Simulation summary

Gd$_8$O$_{19}$Si$_4$ in P2$_1$
functional: HSE06
calculated band gap: 3.61 eV

CsLuO2 in P63/mmc
functional: DD-r2SCANH with spin-orbit coupling
calculated band gap: 5.11 eV

FMo$_2$NbO$_8$ in P2$_1$/m
functional: HSE06+D3
calculated band gap: 3.72 eV

ScVCo2Bi2 in I-42d
functional: HSE06
calculated band gap: 1.24 eV

Rh6In3BiS4 in P2/m
functional: HSE06
calculated band gap: 0.00 eV

Bi4W2TeO15 in C2/c
functional: r2SCAN+U
calculated band gap: 2.36 eV

AuAlO2 in R-3m
functional: G0W0 with spin-orbit coupling
calculated band gap: 1.71 eV

H$_2$Si$_2$O$_3$ (hydridosilsesquioxane) in R$\bar{3}$
functional: HSE06
calculated band gap: 8.10 eV